At the r2SCAN+rVV10 level, SrMoO4 (112)/trigonal La2O3 (0001) shows a work of separation W_sep of 1.10 J/m^2, a shortest nearest-neighbor distance across the interface of 2.25 angstrom and an interface dipole of 0.452 eV.

According to r2SCAN+rVV10, NaCl (100)/Nd2O2Te (102) has a work of separation W_sep of 0.687 J/m^2, a shortest nearest-neighbor distance across the interface of 2.33 angstrom and an interface dipole of -0.296 eV.